Calculated properties

Calculations on one N2 molecule in Y<sub>2</sub>Si<sub>2</sub>O<sub>7</sub> (amorphous) (at one cell's lowest site, centred 2.34 Å from the nearest atom of the undisturbed glass, closest contact N to O 2.45 Å) with r²SCAN on r²SCAN+rVV10 geometries (remark: not checked against measurements; a learned potential made the glass) yield an E<sub>sol</sub> (vs. free gas, < 0 if bound) of 0.82 eV. Calculations on Cu<sub>i</sub> in iridium monosilicide (space group Pnma, No. 62) with r²SCAN (remark: not checked against measurements) yield a solution energy of Cu relative to bulk Cu of 1.60 eV.